Compound	Symmetry	System	Method	Remark	Electron affinity [eV]
Ca4PbTe5 (100) surface	I4/mmm, No. 139	9.0 Å thick film	vdW-DF2	-	3.71
Ge2Si (001) surface	P21, No. 4	11.7 Å thick hydrogen-passivated film	HSE	-	3.38
NiSiP2 (11-20) surface	P3m1, No. 156	5.2 Å thick film	HSE	doubtful	4.89
BiAlO3 (001) surface	Pcca, No. 54	9.8 Å thick film	HSE	-	2.99
CdGaSbTe (11-20) surface	R3m, No. 160	4.4 Å thick film	HSE	-	3.34
SnGe2 (110) surface	Imma, No. 74	9.9 Å thick hydrogen-passivated film	LDA	-	3.80
CsPb2F5 (100) surface	I4/mmm, No. 139	11.8 Å thick film	GGA-PBEsol	doubtful: the cell's symmetry or starting geometry may have kept it from a lower structure	1.69
Sr2CaI6	-	tellurium substitutional on iodine (next to 2 Ca and 1 Sr) in a sheet, substituted fraction x = 1/18	HSEsol	-	4.99
Hf2Pt3S7Se3	Cm, No. 8	2D form, 2L	rVV10	doubtful	5.00
NbS2F2	P-1, No. 2	2D form, 2L	SG4	-	3.56
Ag2PbBr4 (110) surface	C2/m, No. 12	4.2 Å thick film	HSE03	-	4.48
boron monoarsenide	-	(110)-oriented slab, t ≈ 12 Å, outermost As atoms replaced with N	HSE	-	4.48